- SiH3SiHSiH3 adsorbed on Si-terminated ZrSi2(021) (axes c < a < b): optB88-vdW//rev-vdW-DF2 (remark: the same calculation in rev-vdW-DF2 missed its lab check) energy of formation from SiH4(g) and H2(g) -1.35 eV
- nitrogen-on-oxygen substitutional defect in amorphous indium-gallium-zinc oxide (In:Ga:Zn molar ratio of 1:1:2), at an O site with original bond lengths of 1.92 and 1.95 Å (Zn–O) and 2.11 Å (In–O), E_F at the CBM, relative to ½N2 and ½O2: HISS (remark: a learned potential made the glass; not checked against measurements, and a related check on crystals missed; a single hole may be bound too weakly; one site in one model) formation energy at charge 0 4.72 eV